DFT results

compound & case & method & remark & result \\
\hline
a-Al2O3 with an OH site density of 7.2 sites/nm² & inhibitor layer of bis(dimethylamino)dimethylsilane (bound by SiMe2(NMe2)2 + H* → SiC4H12N* + C2H7N), 1.11 nm² surface unit cell & r²SCAN+rVV10 & this method missed its lab check on layers' densities and losses; one patch of a glass that a learned potential made; the slab has a lower form & reaction energy per newly adsorbed molecule as the surface density rises from 0 to 0.9 molecules/nm² -1.38 eV \\
Si(111) capped by a monolayer of H, one on each topmost Si & etch step (*Si)SiCl3 + Cl(g) → *Si• + SiCl4(g) (Cl• breaking the last Si-Si back bond; once the site has reacted with 2 HCl), surface unit cell of 1.15 nm² & HSE06-D3(BJ)//r²SCAN+rVV10 with a CCSD(T) cluster correction & not checked against measurements; its electronic state is in doubt; without the halogen atom's spin-orbit coupling & E_ads before reaction (negative = bound) -0.11 eV \\